At the hybrid DFT (HSE06) level, KNdP₄O₁₂ [P2₁] shows an electronic contribution to the dielectric constant of 2.50, an index of refraction (n) of 1.58, an optical birefringence of 0.016, a sub-bandgap reflectance of 0.051 and an electronic polarisability of 19.7 Å³ per formula unit. In the lab, KNdP4O12 (P21) shows a refractive index of 1.6 (monoclinic).
According to DFT (r2SCAN), Ba₆Lu₂W₃O₁₈ [R-3m] has an electronic contribution to the dielectric constant of 4.42, an ε_ion of 25.5, an index of refraction (n) of 2.10, an optical birefringence of 0.053, a sub-bandgap reflectance of 0.126 and an electronic polarisability of 53.7 Å³ per formula unit.
At the hybrid DFT (HSE06) level, AgCuZrS₃ [Cmcm] shows an electronic contribution to the dielectric constant of 8.93, an index of refraction (n) of 2.99, an optical birefringence of 0.459, a sub-bandgap reflectance of 0.249 and an electronic polarisability of 19.4 Å³ per formula unit.
At the r²SCAN+U and PBEsol+U level, Fe₂O(PO₄) [C2/c] shows an electronic contribution to the dielectric constant of 8.12, an ε_ion of 18.7, an index of refraction (n) of 2.85, an optical birefringence of 0.925, a sub-bandgap reflectance of 0.231 and an electronic polarisability of 15.1 Å³ per formula unit.
At the r²SCAN and PBEsol+U level, Ca₂CuFeO₃Se [P4/nmm] shows an electronic contribution to the dielectric constant of 7.07, an index of refraction (n) of 2.66, an optical birefringence of 0.181, a sub-bandgap reflectance of 0.206, an electronic polarisability of 18.0 Å³ per formula unit and a highest polar LO phonon frequency of 736 cm⁻¹.
According to hybrid DFT (HSE06), TaO(AsO₄) [P4/n] has an electronic contribution to the dielectric constant of 3.79, an index of refraction (n) of 1.95, an optical birefringence of 0.034, a sub-bandgap reflectance of 0.103 and an electronic polarisability of 9.97 Å³ per formula unit.
At the hybrid DFT (HSE06) level, GaAsO₄ [C222₁] shows an electronic contribution to the dielectric constant of 2.63, an index of refraction (n) of 1.62, an optical birefringence of 0.003, a sub-bandgap reflectance of 0.056 and an electronic polarisability of 7.48 Å³ per formula unit.
According to DFT (r2SCAN), BaF₄ [P2₁/m] has an electronic contribution to the dielectric constant of 3.99, an ε_ion of 13.4, an index of refraction (n) of 2.00, an optical birefringence of 1.226, a sub-bandgap reflectance of 0.111 and an electronic polarisability of 8.37 Å³ per formula unit.
According to DFT (r2SCAN), CdZnS₂ [Pna2₁] has an electronic contribution to the dielectric constant of 5.42, an ε_ion of 3.41, an index of refraction (n) of 2.33, an optical birefringence of 0.029, a sub-bandgap reflectance of 0.159 and an electronic polarisability of 12.7 Å³ per formula unit.
According to hybrid DFT (HSE06), BaSn₂S₅ [Pccn] has an electronic contribution to the dielectric constant of 5.91, an index of refraction (n) of 2.43, an optical birefringence of 0.220, a sub-bandgap reflectance of 0.174 and an electronic polarisability of 30.0 Å³ per formula unit.
At the r²SCAN and r²SCAN+rVV10 level, Bi₄SiTe₇ [P-3m1] (remark: has imaginary modes) shows an electronic contribution to the dielectric constant of 29.2, an index of refraction (n) of 5.40, an optical birefringence of 1.120, a sub-bandgap reflectance of 0.473, an electronic polarisability of 85.8 Å³ per formula unit and a highest polar LO phonon frequency of 225 cm⁻¹.
At the hybrid DFT (HSE06) level, Ba₃VO₅ [I4/mcm] shows an electronic contribution to the dielectric constant of 3.81, an index of refraction (n) of 1.95, an optical birefringence of 0.006, a sub-bandgap reflectance of 0.104 and an electronic polarisability of 18.1 Å³ per formula unit.